Computed values

## Nb2Pt (I4/mcm)
HSE12 results
computed band gap: 0.00 eV
observed: Nb2Pt (P42/mnm): band gap = 0 eV (a metal, no gap)

## HfIn3N4 (Pm-3m), +1.6% biaxial strain in the (110) plane, other dimensions held
rVV10 results
computed band gap: 0.00 eV

## Co4Ge4NbTa3 (P-43m)
HSE results
computed band gap: 1.75 eV

## AsK4Na2Sb (P-6m2)
HSE results
computed band gap: 0.75 eV

## LiS3Se5 (P1)
HSE06+D3(BJ) results
computed band gap: 0.00 eV

## Br2CdClCs (P21/m)
r²SCAN+D3(BJ)-ATM results
computed band gap: 3.77 eV

## BiCsO2 (C2/c)
HSE results
computed band gap: 3.39 eV

## Ba2SbNbO6 (C2/m)
HSE results
computed band gap: 2.21 eV

## Br4Rb2Se (I4/mmm), +1% biaxial strain in the (110) plane
HSE results
computed band gap: 2.90 eV

## NaIn2GaCl4 (P2/m)
OFR2 results
computed band gap: 1.12 eV

## ordered Ti1.5Hf0.5Cu (P4/mmm), on the lattice of Sc3HfCu2
HSE results
computed band gap: 0.00 eV

## NaCl-type magnesium telluride, +1.5% biaxial strain in the (001) plane, other dimensions held
r²SCAN results
computed band gap: 0.86 eV
observed: unstrained MgTe (phase not stated): band gap = 3.49 eV

## HfO2 (P42/nmc), at 2.5 GPa
M06-SX results
computed band gap: 6.81 eV
observed: HfO2 (phase not stated) at ambient pressure: band gap = 5.78 eV

## Ba2LaTaO6 (R-3)
ωB97X results
computed band gap: 10.27 eV

## ordered Sc0.5Ga0.5N (P2/m), +1.2% biaxial strain in the (100) plane
LAK results
computed band gap: 1.88 eV

## NiRe2O8 (P-3m1), +3% biaxial strain in the (0001) plane, other dimensions held
LDA+U results
computed band gap: 3.65 eV